Computed values

C14 TiZn2 (space group P63/mmc), (10-10) surface, 4.3 Å film; DFT (PBEsol); mean distance to the nearest neighbour 2.519 Å; distance between the film's outermost nuclei 3.166 Å; shortest distance between two atoms 2.424 Å
W2TaS4Se2 (space group Cm), 2D slab, N = 2 layers; r²SCAN+D3(BJ); mean distance to the nearest neighbour 2.437 Å; height between the outermost atoms 9.500 Å; mean spacing of the layers 6.229 Å
(001)-oriented MgBaS2 surface (space group Pmmn), d_slab = 9.4 Å; HSE06 hybrid DFT; mean distance to the nearest neighbour 2.668 Å; distance between the film's outermost nuclei 6.616 Å; shortest distance between two atoms 2.439 Å
(11-20)-oriented V4GeSiN2 surface (space group P-6m2), d_slab = 7.3 Å; r2SCAN meta-GGA; mean distance to the nearest neighbour 2.081 Å; distance between the film's outermost nuclei 6.269 Å; shortest distance between two atoms 1.860 Å
Y2Rh2Zn (space group C2/c), (010) surface, 8.0 Å film; r2SCAN meta-GGA; mean distance to the nearest neighbour 2.599 Å; distance between the film's outermost nuclei 6.779 Å; shortest distance between two atoms 2.525 Å
Sc4S5Se (space group C2/m), (010) surface, 5.5 Å film; HSE06 hybrid DFT; mean distance to the nearest neighbour 2.440 Å; distance between the film's outermost nuclei 5.716 Å; shortest distance between two atoms 2.387 Å
(110)-oriented AlNiP surface (space group F-43m), d_slab = 11.5 Å; r2SCAN meta-GGA; mean distance to the nearest neighbour 2.312 Å; distance between the film's outermost nuclei 9.760 Å; shortest distance between two atoms 2.259 Å
TlLaI (space group P-3m1), 2D slab, N = 2 layers; r²SCAN+D3(BJ); mean distance to the nearest neighbour 3.155 Å; height between the outermost atoms 19.80 Å; mean spacing of the layers 11.52 Å